First-principles data

rock-salt BaO (space group Fm-3m), at 1 GPa
functional: WC
cell volume per atom: 20.4 A^3/atom

BaMgW2O8 (space group I-4m2)
functional: PET-OMAD-S (machine-learned potential)
lowest zone-centre optic mode frequency (negative when imaginary): -162.0 1/cm

TaNbW2Mo8 (space group P-1)
functional: PET-OMAD-S (machine-learned potential)
incompressibility: 251 GPa

MnNi2CuN (space group P4/mmm)
functional: PBEsol
remark: not the ground state
cell volume per atom: 10.4 A^3/atom